First-principles data

Task: estimate the PBEsol result for Mg3SeTe2 (Immm).
Answer: computed lowest direct band-gap energy E_dir 0.455 eV

Task: estimate the mBJ result for tetragonal YOCl (biaxially strained by +3% in the (001) plane, cell otherwise fixed).
Answer: computed lowest direct band-gap energy E_dir 5.961 eV

Q: What does PBE give for CaGaScN2 (R3m)?
A: The computed lowest direct band-gap energy E_dir is 1.757 eV.

Q: What does HSEsol give for TiSi2O6 (C2) (biaxial ε_∥ = -0.75%, (001) plane)?
A: The computed lowest direct band-gap energy E_dir is 5.999 eV.

Q: What does SCAN give for ordered Ga0.5Sc0.5N (P-4m2)?
A: The computed lowest direct band-gap energy E_dir is 3.104 eV.

Q: What does LAK give for GaBP2 (R3m) (biaxially strained by -4.5% in the (0001) plane, cell otherwise fixed)?
A: The computed lowest direct band-gap energy E_dir is 1.750 eV.

Q: What does PW91 give for ordered Cd0.25Mg0.75O (Cm)?
A: The computed lowest direct band-gap energy E_dir is 1.788 eV.

Q: What does HSE06@PBE give for a 2D form of BiInSe3 (in-plane uniaxial ε = +3.6%, ⊥ shortest lattice translation, other dimensions kept constant)?
A: The computed lowest direct band-gap energy E_dir is 1.220 eV.

Task: estimate the PBE result for antifluorite Rb2Se (Fm-3m).
Answer: computed lowest direct band-gap energy E_dir 2.250 eV

Task: estimate the PBE result for YIn2GaO6 (R3) (ε = +2% along [1-100], all other strain components zero).
Answer: computed lowest direct band-gap energy E_dir 2.052 eV

Task: estimate the B3PW91 result for ordered HgS0.5Se0.5 (P3m1) (biaxial ε_∥ = -1.2%, (0001) plane).
Answer: computed lowest direct band-gap energy E_dir 0.413 eV

Q: What does GW (G0W0 from PBEsol) give for SnSSe (C2/m) (ε = +2% along [010], all other strain components zero)?
A: The computed lowest direct band-gap energy E_dir is 1.417 eV.

Q: What does HSE06 give for BeSc2P2S (P-6m2)?
A: The computed lowest direct band-gap energy E_dir is 1.986 eV.

Task: estimate the PBEsol result for CaGa2S4 (Cccm) (ε = +1.5% along [100], all other strain components zero).
Answer: computed lowest direct band-gap energy E_dir 2.694 eV
In experiments on unstrained CaGa2S4 (orthorhombic, Fddd), the band gap is 4.2 eV.

Q: What does rev-vdW-DF2 give for α-SnO (P4/nmm) (biaxial ε_∥ = -1.2%, (001) plane) (remark: doubtful: the gap is so narrow that the bands may be crossed or inverted)?
A: The computed lowest direct band-gap energy E_dir is 2.042 eV.
In experiments on unstrained SnO (P4/nmm), the smallest direct gap is 2.5 eV.

Q: What does B3LYP give for LiInTe2 (P3m1) (+2.25% biaxial strain in the (0001) plane, other dimensions held)?
A: The computed lowest direct band-gap energy E_dir is 0.855 eV.
As measured, unstrained LiInTe2 (tetragonal, I-42d) has a band gap of 1.5 eV (direct).